DFT results

α-cristobalite SiO2(101) with a surface NH2 density of 4.9 nm⁻², Si atom (in Cl5Si2; bonded to 3 Cl and Si) of the adsorbed product of the step N-H* + Si2Cl6 → N-Si(SiCl3)Cl2* + HCl (SiCl3 = trichlorosilyl), surface coverage 0.61 nm⁻² by PBEsol ΔSCF on r2SCAN+rVV10 geometries (remark: not checked against measurements; one of several forms of this termination; the surface is metastable, as it has a lower form; the product may have lower forms) => chemical shift ΔEb of the silicon 2p3/2 binding energy relative to silicon bonded to 3 chlorine atoms and to silicon in Si2Cl6 vapour -1.70 eV
chlorinated α-Al2O3(0001) surface holding 5.1 bridging OH and 5.1 terminal Cl per nm², Si atom (in SiH3; bonded to 3 H, and to 3 O of the surface) of the adsorbed product of the step O-H* + SiH3(NiPr2) → O-SiH3* + HNiPr2, surface coverage 0.73 nm⁻² by HSE06 ΔSCF on r2SCAN+rVV10 geometries (remark: not checked against measurements; the product may have lower forms) => Si 2p3/2 CLS (reference: Si bonded to 3 H and N in SiH3(NiPr2) gas) 2.04 eV
clean Cu2O(111) slab, Si atom (in H8NSi3; bonded to 3 H and N) of reacted trisilylamine (split into H8NSi3 (on Cu and O) and H (on Cu)), surface coverage 0.81 nm⁻² by r2SCAN ΔSCF on r2SCAN+rVV10 geometries (remark: not checked against measurements; another termination may be more stable; the surface is metastable, as it has a lower form; other products may be lower) => Si 2p3/2 CLS (reference: Si bonded to 3 H and N in SiH3(NSi2H6) gas) -0.78 eV, initial-state Si 2p3/2 core-level binding-energy shift (reference: Si bonded to 3 H and N in gaseous SiH3(NSi2H6)) 1.22 eV, final-state part of the Si 2p3/2 binding-energy shift vs. Si bonded to 3 H and N in gas-phase SiH3(NSi2H6) -2.00 eV
fluorinated monoclinic HfO2(001) surface with 7.6 bridging F atoms per nm², Si atom (bonded to 3 C and Cl) of intact adsorbed SiMe3Cl, surface coverage 0.95 nm⁻² by PBEsol ΔSCF on r2SCAN+rVV10 geometries (remark: not checked against measurements; one of several forms of this termination; the surface is metastable, as it has a lower form; at best metastable, as a reacted form is lower) => Si 2p3/2 XPS chemical shift vs. Si bonded to 3 C and one Cl in gas-phase TMCS 0.17 eV
clean C54 TiSi2(001) surface, Si atom (bonded to 2 F, and to 2 Si of the surface) of intact adsorbed SiF2, surface coverage 0.64 nm⁻² by RPBE ΔSCF on r2SCAN+rVV10 geometries (remark: not checked against measurements; the thin slab distorts; the surface is metastable, as it has a lower form; a bond of the surface opens) => EB(Si 2p3/2) + Φ(adsorbate-free surface) − EB(Si 2p3/2 of Si bonded to 2 F in gas-phase SiF2) -5.66 eV